First-principles data

We ran PET-OMAD-S (machine-learned potential) on SnHgAgCuS2Se2 in P1, No. 1 and found that its formation energy is -0.2 eV per atom.

When GaKH in C2/m, No. 12 is calculated with vdW-DF2, the computed gap between filled and empty levels is 0.000 eV.

We ran HSE03 on the (11-20) surface of TlAsTe2 in R3m (4.2 Å film) and found that its ionization energy is 5.2 eV.

When KCN in Cc, No. 9 is calculated with HSE12, the computed smallest direct gap is 7.738 eV.